## SnGeO4 in P-42_1m, 2 + 2 superlattice
DFT (PBEsol) results
average volume per atom: 10.8 A^3/atom

## HfTiFe3As2 in R3m, 2 + 2 superlattice
DFT (r2SCAN) results
average volume per atom: 13.6 A^3/atom